Computed values

We ran r²SCAN on the (001) surface of CrTaF6 (I4/mmm) (ending in F over CrTaF4) and found that its γ_surf is 0.11 J/m2. We ran r2SCAN+U on the (101) surface of Ba3Fe2O6 (I4/mmm) (ending in FeO over O) and found that its γ_surf is 0.81 J/m2. When the (310) surface of Cu2SiSe2S (Cmc2_1, orthorhombic) (outermost layer Se (out of SiSe2S), subsurface Cu, SiSeS (out of SiSe2S) and Cu) is calculated with r²SCAN, the γ_surf is 0.27 J/m2. We ran r²SCAN on the (101) surface of manganese aluminum (Pmma, orthorhombic) (outermost layer Al, subsurface Mn and Al) and found that its γ_surf is 1.80 J/m2.